{"compound": "CO* on O-precovered Mo(110), 11.4 O nm⁻²", "system": "1.75 nm² surface supercell", "method": "rev-vdW-DF2", "remark": "this method missed its lab check on clean surfaces; the layer rearranges into a higher form than its reference, and a lower one may exist; the layer has a lower arrangement that the search missed; the clean surface's cell may differ in width", "change in adsorption energy from the clean surface (positive if weaker) [eV]": 0.66}
{"compound": "CH3OH adsorbate on ruthenium (0001) with ethylbenzene preadsorbed at an areal density of 1.3 nm⁻²", "system": "1.59 nm² cell, PhEt: ethylbenzene", "method": "RPBE//rev-vdW-DF2", "remark": "the same calculation in rev-vdW-DF2 missed its lab check on clean surfaces; the clean surface's cell may differ in width", "change in adsorption energy from the clean surface (positive if weaker) [eV]": 0.15}